{"formula": "rhombohedral ZnO", "sg": "No. 160", "case": "neutral Zn vacancy defect (Vac_Zn), 32-atom supercell at +1% (111) epitaxial strain", "xc": "PBE", "avg. 1NN radial relaxation around the defect (+ outward, − inward) [Å]": 0.218, "maximum change in position of a host atom [Å]": 0.227}
{"formula": "trigonal ordered Ga0.5Al0.5N", "sg": "No. 156", "case": "neutral Ga-on-N antisite (Ga_N) (next to 3 Al and 1 Ga), supercell of 36 atoms", "xc": "PBEsol", "avg. 1NN radial relaxation around the defect (+ outward, − inward) [Å]": 0.329, "maximum change in position of a host atom [Å]": 0.343}
{"formula": "CuAu-I-type GaAs0.5Sb0.5", "case": "neutral As vacancy defect (Vac_As), 32-atom supercell at +2.4% (001) epitaxial strain", "xc": "PBEsol", "avg. 1NN radial relaxation around the defect (+ outward, − inward) [Å]": -0.372, "maximum change in position of a host atom [Å]": 0.596}
{"formula": "trigonal AlIn2P3", "sg": "No. 156", "case": "neutral P vacancy defect (Vac_P) (next to 3 Al and 1 In), supercell of 24 atoms", "xc": "r2SCAN", "avg. 1NN radial relaxation around the defect (+ outward, − inward) [Å]": -0.094, "maximum change in position of a host atom [Å]": 0.729}
{"formula": "Si2GeSn", "sg": "P3m1", "case": "neutral Si vacancy (next to 1 Ge and 3 Sn), 36-atom cell", "xc": "r2SCAN", "avg. 1NN radial relaxation around the defect (+ outward, − inward) [Å]": -0.300, "maximum change in position of a host atom [Å]": 0.345}
{"formula": "hexagonal Cu4Hf3Ge2", "sg": "No. 189", "case": "neutral Hf vacancy defect (Vac_Hf), supercell of 27 atoms", "xc": "LDA", "avg. 1NN radial relaxation around the defect (+ outward, − inward) [Å]": -0.033, "maximum change in position of a host atom [Å]": 0.348}
{"formula": "trigonal NbVCN", "sg": "No. 156", "case": "neutral Nb vacancy defect (Va_Nb), 36-atom supercell at -1.5% (0001) epitaxial strain", "xc": "PBEsol", "avg. 1NN radial relaxation around the defect (+ outward, − inward) [Å]": 0.039, "maximum change in position of a host atom [Å]": 0.071}
{"formula": "orthorhombic Al3N2P", "sg": "No. 44", "case": "neutral N vacancy defect (Vac_N), supercell of 30 atoms", "xc": "PBE", "avg. 1NN radial relaxation around the defect (+ outward, − inward) [Å]": 0.015, "maximum change in position of a host atom [Å]": 0.197}
{"formula": "orthorhombic ordered Sn0.75Si0.25O2", "sg": "No. 65", "case": "neutral O vacancy defect (Vac_O) (next to 3 Sn), supercell of 24 atoms", "xc": "PBE", "avg. 1NN radial relaxation around the defect (+ outward, − inward) [Å]": -0.099, "maximum change in position of a host atom [Å]": 0.174}
{"formula": "GaSc5N6", "sg": "P-6m2", "case": "neutral Sc vacancy (site 2 of 3), 36-atom cell", "xc": "r2SCAN", "avg. 1NN radial relaxation around the defect (+ outward, − inward) [Å]": 0.073, "maximum change in position of a host atom [Å]": 0.171}
{"formula": "tetragonal RbCsO", "sg": "No. 119", "case": "neutral Cs vacancy defect (Vac_Cs), 24-atom supercell at -0.5% (001) epitaxial strain", "xc": "PBEsol", "avg. 1NN radial relaxation around the defect (+ outward, − inward) [Å]": 0.093, "maximum change in position of a host atom [Å]": 0.389}
{"formula": "trigonal PdSe", "sg": "No. 164", "case": "neutral Pd vacancy defect (Vac_Pd), supercell of 36 atoms", "xc": "PBEsol", "avg. 1NN radial relaxation around the defect (+ outward, − inward) [Å]": -0.044, "maximum change in position of a host atom [Å]": 0.113}
{"formula": "tetragonal ordered CsCl0.5Br0.5", "sg": "No. 123", "case": "neutral Br vacancy defect (Vac_Br), supercell of 32 atoms", "xc": "r2SCAN", "avg. 1NN radial relaxation around the defect (+ outward, − inward) [Å]": -0.013, "maximum change in position of a host atom [Å]": 0.013}
{"formula": "monoclinic ordered Mg0.5Zn0.5O", "sg": "No. 8", "case": "neutral O vacancy defect (Vac_O) (site 5 of 6), supercell of 24 atoms", "xc": "PBEsol", "avg. 1NN radial relaxation around the defect (+ outward, − inward) [Å]": -0.135, "maximum change in position of a host atom [Å]": 0.224}
{"formula": "NbMoS4", "sg": "P-6m2", "case": "neutral S vacancy (next to 3 Nb), 24-atom cell", "xc": "PBE+D3(BJ)", "avg. 1NN radial relaxation around the defect (+ outward, − inward) [Å]": 0.121, "maximum change in position of a host atom [Å]": 0.271}
{"formula": "KHgAs", "sg": "P63/mmc", "case": "neutral As vacancy, 24-atom cell", "xc": "r2SCAN", "avg. 1NN radial relaxation around the defect (+ outward, − inward) [Å]": -0.068, "maximum change in position of a host atom [Å]": 0.068}
{"formula": "tetragonal CsAs4F13", "sg": "No. 82", "case": "neutral F vacancy defect (Vac_F) (site 4 of 4), supercell of 36 atoms", "xc": "PBEsol", "avg. 1NN radial relaxation around the defect (+ outward, − inward) [Å]": -0.346, "maximum change in position of a host atom [Å]": 0.378}
{"formula": "monoclinic ordered Ta0.5Nb0.5P", "sg": "No. 7", "case": "neutral Ta vacancy defect (Vac_Ta), supercell of 32 atoms", "xc": "PBEsol", "avg. 1NN radial relaxation around the defect (+ outward, − inward) [Å]": -0.045, "maximum change in position of a host atom [Å]": 0.077}
{"formula": "hexagonal MoTaSe4", "sg": "No. 187", "case": "neutral Ta vacancy defect (Vac_Ta), supercell of 24 atoms", "xc": "PBE+D3(BJ)", "avg. 1NN radial relaxation around the defect (+ outward, − inward) [Å]": -0.006, "maximum change in position of a host atom [Å]": 0.096}
{"formula": "cubic CoVSi", "sg": "No. 216", "case": "neutral Co-on-vanadium antisite (Co_V), supercell of 24 atoms", "xc": "PBE", "avg. 1NN radial relaxation around the defect (+ outward, − inward) [Å]": -0.015, "maximum change in position of a host atom [Å]": 0.015}
{"formula": "monoclinic Al5Ga3N3As5", "sg": "No. 8", "case": "neutral N-on-As antisite (N_As) (site 3 of 5), supercell of 32 atoms", "xc": "PBEsol", "avg. 1NN radial relaxation around the defect (+ outward, − inward) [Å]": -0.371, "maximum change in position of a host atom [Å]": 0.429}
{"formula": "tetragonal ordered CuIn0.5Al0.5Se2", "sg": "No. 82", "case": "neutral In vacancy defect (Vac_In), supercell of 32 atoms", "xc": "PBE", "avg. 1NN radial relaxation around the defect (+ outward, − inward) [Å]": -0.166, "maximum change in position of a host atom [Å]": 0.178}
{"formula": "trigonal YLaO3", "sg": "No. 156", "case": "neutral La vacancy defect (Vac_La), 30-atom supercell at +2% (0001) epitaxial strain", "xc": "PBEsol", "avg. 1NN radial relaxation around the defect (+ outward, − inward) [Å]": 0.314, "maximum change in position of a host atom [Å]": 0.609}
{"formula": "tetragonal ordered MgSn0.5Si0.5N2", "sg": "No. 82", "case": "neutral Mg vacancy defect (Vac_Mg) (site 2 of 2), supercell of 32 atoms", "xc": "PBE", "avg. 1NN radial relaxation around the defect (+ outward, − inward) [Å]": 0.202, "maximum change in position of a host atom [Å]": 0.204}
{"formula": "trigonal PbSiGe2", "sg": "No. 156", "case": "neutral Si-on-Ge antisite (Si_Ge) (next to 3 Ge and 1 Pb), supercell of 32 atoms", "xc": "PBEsol", "avg. 1NN radial relaxation around the defect (+ outward, − inward) [Å]": -0.039, "maximum change in position of a host atom [Å]": 0.051}
{"formula": "FeB-type LaSi", "case": "neutral La vacancy defect (Vac_La), supercell of 32 atoms", "xc": "PBEsol", "avg. 1NN radial relaxation around the defect (+ outward, − inward) [Å]": 0.037, "maximum change in position of a host atom [Å]": 0.091}
{"formula": "orthorhombic TiZrHfN3", "sg": "No. 44", "case": "neutral Zr-on-Hf antisite (Zr_Hf), supercell of 30 atoms", "xc": "PBEsol", "avg. 1NN radial relaxation around the defect (+ outward, − inward) [Å]": 0.029, "maximum change in position of a host atom [Å]": 0.034}
{"formula": "L10 FePd", "sg": "P4/mmm", "case": "neutral Pd-on-Fe antisite, under +1.2% of biaxial strain in the (001) plane, 32-atom cell", "xc": "PBE", "avg. 1NN radial relaxation around the defect (+ outward, − inward) [Å]": 0.031, "maximum change in position of a host atom [Å]": 0.044}
{"formula": "Cd2SnO4", "sg": "Pbam", "case": "neutral Cd vacancy, 28-atom cell", "xc": "PBE", "avg. 1NN radial relaxation around the defect (+ outward, − inward) [Å]": 0.152, "maximum change in position of a host atom [Å]": 0.816}
{"formula": "monoclinic ordered KTa0.5Nb0.5O3", "sg": "No. 6", "case": "neutral O vacancy defect (Vac_O) (site 5 of 5), supercell of 30 atoms", "xc": "PBEsol", "avg. 1NN radial relaxation around the defect (+ outward, − inward) [Å]": 0.154, "maximum change in position of a host atom [Å]": 0.192}
{"formula": "trigonal ordered In0.75Ga0.25Te0.5Se0.5", "sg": "No. 156", "case": "neutral In vacancy defect (Vac_In) (site 1 of 3), supercell of 32 atoms", "xc": "PBE+D3(BJ)", "avg. 1NN radial relaxation around the defect (+ outward, − inward) [Å]": -0.711, "maximum change in position of a host atom [Å]": 1.355}
{"formula": "Na2Li4InSb", "sg": "R-3m", "case": "neutral In vacancy, 32-atom cell", "xc": "PBEsol", "avg. 1NN radial relaxation around the defect (+ outward, − inward) [Å]": 0.081, "maximum change in position of a host atom [Å]": 0.222}